Calculated properties

diamond (C), substitutional sodium, charge -1, spin 1, about C2v symmetry, nucleus: C with 3 C at 1.47 to 1.48 Å and 1 Na at 1.87 Å, with the most spin, mean of 2 alike; hybrid DFT (HSE06); carbon-13 contact hyperfine coupling: 45.4 MHz; dipolar ¹³C hyperfine coupling constant T (A∥ = a$_{iso}$ + 2T): 36.8 MHz; integrated spin magnetization in the atom's Voronoi volume: 0.585 electrons; local s-channel spin population (PAW-sphere projection): 0.026 electrons; net p-electron spin within the atom's projector augmented-wave sphere: 0.396 electrons